Cd3 Mg2 Se3 Te2 (space group R3m)
functional: HSE
energy of formation: -0.9 eV/atom

cobalt vanadium silicide Co2VSi2 (space group I4/mmm)
functional: DFT-LDA
energy of formation: -0.4 eV/atom

Ir-Ni-Cu compound IrNiCu4 (space group P4/mmm)
functional: r2SCAN+rVV10
energy of formation: 0.1 eV/atom

ZrNb2N (space group P4/nmm)
functional: LAK
remark: doubtful: it includes the strain energy of another functional's geometry
energy of formation: -0.9 eV/atom

ZrAuCl6 (space group P-1)
functional: GGA-PBEsol
remark: doubtful: it includes the strain energy of another functional's geometry
energy of formation: -1.2 eV/atom

Zr-Ni-Al compound ZrNiAl (space group P63/mmc)
functional: r²SCAN
energy of formation: -0.6 eV/atom

Mg-Ga compound MgGa4 (space group I4/m)
functional: MACE-MPA-0 (machine-learned potential)
energy of formation: -0.1 eV/atom

SrAuGe3 (space group I4mm)
functional: HSE
energy of formation: -0.4 eV/atom

Br6 Ge1 K2 Pb1 (space group R3)
functional: DFT-LDA
remark: doubtful: it relaxed to a cell whose proportions differ from the given one's by over 8%
energy of formation: -1.4 eV/atom

Ge1 Hf1 O4 (space group C2221)
functional: r²SCAN
remark: doubtful: it includes the strain energy of another functional's geometry
energy of formation: -2.6 eV/atom

Cu2 O1 S1 (space group Fmmm)
functional: r2SCAN+D4
energy of formation: -0.4 eV/atom

Mg8In (space group I4/mmm)
functional: mBEEF
energy of formation: 0.0 eV/atom

AuSnBi (space group F-43m)
functional: SCAN
energy of formation: 0.0 eV/atom

Sc2S2Te (space group R3m)
functional: rVV10
energy of formation: -1.7 eV/atom

Ga1 In3 S3 Te1 (space group Pm)
functional: optB88-vdW
energy of formation: -0.6 eV/atom

rubidium indium sulfide RbInS2 (space group R-3m)
functional: GGA-PBEsol
energy of formation: -0.9 eV/atom

NbPd2 (space group Immm)
functional: SCAN+rVV10
remark: doubtful: it includes the strain energy of another functional's geometry
energy of formation: -0.5 eV/atom

Pd1 S3 Si1 (space group C2/m)
functional: HSE
remark: doubtful: it includes the strain energy of another functional's geometry
energy of formation: -0.7 eV/atom

Sr-Mg-Y compound SrMg2Y (space group Fm-3m)
functional: r²SCAN
energy of formation: 0.0 eV/atom

Au2Ga2SeS3 (space group Cm)
functional: GGA-PBEsol
energy of formation: -0.4 eV/atom

Hg1 Pb6 S1 Te6 (space group R3m)
functional: optB86b-vdW
remark: doubtful: it includes the strain energy of another functional's geometry
energy of formation: -0.4 eV/atom

Cd3 Mg1 Se2 Te2 (space group P3m1)
functional: r²SCAN
energy of formation: -0.8 eV/atom

beryllium magnesium zinc telluride BeMgZn2Te4 (space group P-42m)
functional: HSE
energy of formation: -0.7 eV/atom

scandium indium sulfide Sc2In2S (space group R-3m)
functional: HSE
energy of formation: -1.0 eV/atom

gallium aluminum arsenide Ga2Al3As5 (space group Cm)
functional: HSE
energy of formation: -0.6 eV/atom

vacancy-ordered double perovskite Cs2TeCl6 (space group Fm-3m)
functional: r²SCAN
energy of formation: -1.5 eV/atom

α-GeTe (space group R3m)
functional: DFT-LDA
energy of formation: -0.1 eV/atom
lab value: formation enthalpy -7.8 kcal/mol, or -0.169 eV/atom (298 K)

MgSn5Te6 (space group C2/m)
functional: PET-OMat-S (machine-learned potential)
energy of formation: -0.4 eV/atom

indium gallium sulfide InGaS2 (space group I4/mcm)
functional: r2SCAN+rVV10
energy of formation: -0.8 eV/atom

Mo1 S4 Se2 Ti2 (space group P-6m2)
functional: DFT-LDA
remark: doubtful: it includes the strain energy of another functional's geometry
energy of formation: -1.2 eV/atom

barium strontium titanium oxide BaSr2Ti3O9 (space group P4/mmm)
functional: r²SCAN
energy of formation: -3.4 eV/atom

molybdenum gold selenide MoAuSe4 (space group P2/m)
functional: HSE
energy of formation: -0.2 eV/atom